Simulation summary

With vdW-DF-cx, we obtain for Mg2C (Fm-3m) a Hill shear modulus of 75.98 GPa, an isotropic Young's modulus in the Voigt–Reuss–Hill (VRH) scheme of 176.9 GPa, a C11 of 265.2 GPa, a C12 of -0.89 GPa and a C44 of 51.27 GPa.

With r2SCAN, we obtain for PbSrPBr (R3m) a Hill shear modulus of 14.01 GPa, an isotropic Young's modulus in the Voigt–Reuss–Hill (VRH) scheme of 35.20 GPa, a C11 of 61.08 GPa, a C12 of 17.07 GPa and a C13 of 13.57 GPa.

Calculations on CdBe3S3Te (R3m) with PET-OMat-S (machine-learned potential) yield a Hill shear modulus of 35.01 GPa, an isotropic Young's modulus in the Voigt–Reuss–Hill (VRH) scheme of 89.35 GPa, a C11 of 126.5 GPa, a C12 of 52.67 GPa, a C13 of 33.49 GPa and a C33 of 110.5 GPa.

With MACE-MPA-0 (machine-learned potential), we obtain for ordered RuIn0.2Al0.8 (P4/mmm) a Hill shear modulus of 104.7 GPa, an isotropic Young's modulus in the Voigt–Reuss–Hill (VRH) scheme of 263.3 GPa, a C11 of 315.2 GPa, a C12 of 104.3 GPa, a C13 of 121.3 GPa and a C33 of 306.4 GPa.

With AM05, we obtain for Rb2SCl4 (I4/mmm) a Hill shear modulus of 5.82 GPa, an isotropic Young's modulus in the Voigt–Reuss–Hill (VRH) scheme of 14.62 GPa, a C11 of 17.31 GPa, a C12 of 5.22 GPa and a C13 of 6.13 GPa.

Calculations on Fe2Co9Pd (P3m1) with MACE-MPA-0 (machine-learned potential) yield a Hill shear modulus of 69.14 GPa, an isotropic Young's modulus in the Voigt–Reuss–Hill (VRH) scheme of 182.8 GPa, a C11 of 279.3 GPa, a C12 of 143.1 GPa, a C13 of 92.74 GPa and a C33 of 322.9 GPa.

With PET-OMat-S (machine-learned potential), we obtain for ScFeC2 (P4/nmm) a Hill shear modulus of 91.62 GPa, an isotropic Young's modulus in the Voigt–Reuss–Hill (VRH) scheme of 237.2 GPa, a C11 of 327.5 GPa, a C12 of 105.8 GPa, a C13 of 115.1 GPa and a C33 of 414.1 GPa.

With PET-OMat-S (machine-learned potential), we obtain for NiAgCu2Al6 (P3m1) a Hill shear modulus of 51.76 GPa, an isotropic Young's modulus in the Voigt–Reuss–Hill (VRH) scheme of 133.4 GPa, a C11 of 173.9 GPa, a C12 of 81.62 GPa, a C13 of 53.81 GPa and a C33 of 221.3 GPa.

With SevenNet-0 (machine-learned potential), we obtain for MnAu3Cd (P21/m) a Hill shear modulus of 9.72 GPa, an isotropic Young's modulus in the Voigt–Reuss–Hill (VRH) scheme of 28.26 GPa, a ν_VRH of 0.454, a longitudinal sound velocity vl (polycrystalline) of 2.876 km s⁻¹, a transverse sound velocity vt of the polycrystalline aggregate of 0.836 km s⁻¹ and a Debye temperature from elastic constants of 108.1 K.

Calculations on Cr5Al2CN2 (R-3m) with MACE-MPA-0 (machine-learned potential) (remark: not the ground state) yield a Hill shear modulus of 100.6 GPa, an isotropic Young's modulus in the Voigt–Reuss–Hill (VRH) scheme of 250.8 GPa, a C11 of 291.9 GPa, a C12 of 89.63 GPa, a C13 of 107.1 GPa and a C33 of 292.9 GPa.

Calculations on Ti4Mo (R-3m) with PET-OMat-S (machine-learned potential) yield a Hill shear modulus of 29.02 GPa, an isotropic Young's modulus in the Voigt–Reuss–Hill (VRH) scheme of 80.52 GPa, a C11 of 160.9 GPa, a C12 of 106.9 GPa, a C13 of 91.38 GPa and a C33 of 172.1 GPa.

With PET-OMat-S (machine-learned potential), we obtain for PtNi6Au (P4/mmm) a Hill shear modulus of 77.99 GPa, an isotropic Young's modulus in the Voigt–Reuss–Hill (VRH) scheme of 206.9 GPa, a C11 of 267.2 GPa, a C12 of 165.5 GPa, a C13 of 164.6 GPa and a C33 of 262.6 GPa.

Calculations on Ba2Ag2SnSe4S (Cm) with PET-OMAD-S (machine-learned potential) yield a Hill shear modulus of 16.99 GPa, an isotropic Young's modulus in the Voigt–Reuss–Hill (VRH) scheme of 45.61 GPa, a ν_VRH of 0.342, a longitudinal sound velocity vl (polycrystalline) of 3.371 km s⁻¹, a transverse sound velocity vt of the polycrystalline aggregate of 1.651 km s⁻¹ and a Debye temperature from elastic constants of 187.6 K.

Calculations on Sc5BiSe4 (Immm) with SevenNet-0 (machine-learned potential) yield a Hill shear modulus of 21.94 GPa, an isotropic Young's modulus in the Voigt–Reuss–Hill (VRH) scheme of 59.98 GPa, a ν_VRH of 0.367, a longitudinal sound velocity vl (polycrystalline) of 4.306 km s⁻¹, a transverse sound velocity vt of the polycrystalline aggregate of 1.975 km s⁻¹ and a Debye temperature from elastic constants of 236.0 K.

Calculations on VFeCoAu (Pmmm) with PET-OMat-S (machine-learned potential) yield a Hill shear modulus of 100.5 GPa, an isotropic Young's modulus in the Voigt–Reuss–Hill (VRH) scheme of 243.5 GPa, a ν_VRH of 0.212, a longitudinal sound velocity vl (polycrystalline) of 4.896 km s⁻¹, a transverse sound velocity vt of the polycrystalline aggregate of 2.959 km s⁻¹ and a Debye temperature from elastic constants of 412.9 K.

Calculations on WTa5Ag2 (P-4m2) with MACE-MPA-0 (machine-learned potential) yield a Hill shear modulus of 59.96 GPa, an isotropic Young's modulus in the Voigt–Reuss–Hill (VRH) scheme of 160.2 GPa, a C11 of 272.7 GPa, a C12 of 97.70 GPa, a C13 of 106.3 GPa and a C33 of 303.8 GPa.

With SevenNet-l3i5 (machine-learned potential), we obtain for La6FeCoSn2 (I4mm) (remark: doubtful) a Hill shear modulus of 12.01 GPa, an isotropic Young's modulus in the Voigt–Reuss–Hill (VRH) scheme of 33.59 GPa, a C11 of 70.86 GPa, a C12 of 48.63 GPa, a C13 of 45.97 GPa and a C33 of 73.12 GPa.

Calculations on Mo3Ta5 (P4/mmm) with PET-OMat-S (machine-learned potential) yield a Hill shear modulus of 55.54 GPa, an isotropic Young's modulus in the Voigt–Reuss–Hill (VRH) scheme of 153.2 GPa, a C11 of 325.9 GPa, a C12 of 155.4 GPa, a C13 of 156.9 GPa and a C33 of 320.5 GPa.

With SevenNet-l3i5 (machine-learned potential), we obtain for Nb7Pt (R-3m) a Hill shear modulus of 23.42 GPa, an isotropic Young's modulus in the Voigt–Reuss–Hill (VRH) scheme of 67.43 GPa, a C11 of 215.9 GPa, a C12 of 164.3 GPa, a C13 of 174.7 GPa and a C33 of 212.5 GPa.

With SevenNet-l3i5 (machine-learned potential), we obtain for In4SiC4 (P63mc) a Hill shear modulus of 53.84 GPa, an isotropic Young's modulus in the Voigt–Reuss–Hill (VRH) scheme of 140.2 GPa, a C11 of 201.2 GPa, a C12 of 100.4 GPa, a C13 of 65.32 GPa and a C33 of 203.7 GPa.

Calculations on RbCuC2 (P42/mmc) with PBEsol yield a Hill shear modulus of 14.14 GPa, an isotropic Young's modulus in the Voigt–Reuss–Hill (VRH) scheme of 36.78 GPa, a C11 of 176.1 GPa, a C12 of 3.88 GPa and a C13 of 7.61 GPa.

With SevenNet-0 (machine-learned potential), we obtain for BeMnS2 (I-42d) a Hill shear modulus of 28.21 GPa, an isotropic Young's modulus in the Voigt–Reuss–Hill (VRH) scheme of 75.28 GPa, a ν_VRH of 0.334, a longitudinal sound velocity vl (polycrystalline) of 6.135 km s⁻¹, a transverse sound velocity vt of the polycrystalline aggregate of 3.060 km s⁻¹ and a Debye temperature from elastic constants of 392.6 K.

Calculations on MgAl2GeO6 (R3) with PBEsol yield a Hill shear modulus of 125.9 GPa, an isotropic Young's modulus in the Voigt–Reuss–Hill (VRH) scheme of 315.5 GPa, a C11 of 404.5 GPa, a C12 of 148.3 GPa and a C13 of 106.1 GPa.

Calculations on IrAsTe (Pmn21) with vdW-DF2 yield a Hill shear modulus of 59.34 GPa, an isotropic Young's modulus in the Voigt–Reuss–Hill (VRH) scheme of 147.2 GPa, a ν_VRH of 0.240, a longitudinal sound velocity vl (polycrystalline) of 4.311 km s⁻¹, a transverse sound velocity vt of the polycrystalline aggregate of 2.521 km s⁻¹ and a Debye temperature from elastic constants of 291.0 K.